GeP2Pb (R3m, No. 160), P = 1.5 GPa by rev-vdW-DF2 → lattice constant a 3.793 Å, lattice constant c 25.28 Å, density 5.405 g/cm³, mean distance to the nearest neighbour 2.412 Å, shortest distance from Ge to its first shell of neighbours 2.293 Å, longest distance from Ge to its first shell of neighbours 2.413 Å
As5In6P (P3m1, No. 156), ε_biax = -2.4% in the (0001) plane by r2SCAN → energy relative to the unstrained cell 13.24 meV/atom, mean in-plane stress, positive in tension -3.266 GPa
Re4As6S3 (R3m), +2% uniaxial strain along [11-20], other dimensions held by PBEsol → theoretical band gap 0.00 eV
Ba4BiAsSb2O12 (I4/mmm), +2% uniaxial strain along [001] by PBEsol → lattice constant a 5.880 Å, lattice constant c 17.24 Å, density 7.070 g/cm³, mean distance to the nearest neighbour 2.185 Å, shortest distance from Ba to its first shell of neighbours 2.945 Å, longest distance from Ba to its first shell of neighbours 3.036 Å
AgIn (P4/mmm, No. 123), ε_biax = +3.6% in the (001) plane by PET-OMat-S (machine-learned potential) → volume 21.8 Å³/atom
PtSeTeZn (P4/mmm, No. 123) by LDA → theoretical band gap 0.00 eV
N5NbTi4 (I4/mmm, No. 139) by MACE-MPA-0 (machine-learned potential) → formation energy -1.61 eV/atom
AlN4Sc3 (P-43m, No. 215) by B3LYP → theoretical band gap 4.10 eV
Ge5Si9 (Cm, No. 8), under +1.2% shear between [001] and [010] by HSE06@PBE → theoretical band gap 1.05 eV
TiCo4Al (F-43m) by LDA (remark: doubtful: it includes the strain energy of another functional's geometry) → formation energy -0.38 eV/atom
Ni-diopside (CaNiO6Si2), uniaxial strain ε = -2% along [001] by PBE → longest distance from Si to its first shell of neighbours 1.693 Å, mean transverse strain 0.481 %
Co2NiP2Rh (P-62m, No. 189), P = 10 GPa by PBE (remark: doubtful) → density of states within about 0.4 eV of the Fermi level 0.776 states/eV per atom, spin polarisation near the Fermi level -18.76 %
Dy2KRbS4 (C2/m, No. 12), -3% (001) biaxial strain, out-of-plane dimension fixed by PBE → mean distance to the nearest neighbour 2.834 Å, shortest distance from K to its first shell of neighbours 3.133 Å, longest distance from K to its first shell of neighbours 3.237 Å
GaIMnS2 (P2/m, No. 10), using the MnGaSe2I cell parameters by PBEsol → largest spin moment on one atom 4.012 μB
Cl6CsGeNa (F-43m, No. 216) by PBEsol → shear modulus (Hill average) 7.73 GPa, Young's modulus (Hill average) 20.04 GPa, elastic constant C11 30.62 GPa, elastic constant C12 9.28 GPa, elastic constant C44 6.22 GPa
O8Si3Sn (C2/m, No. 12) by WC → theoretical band gap 3.31 eV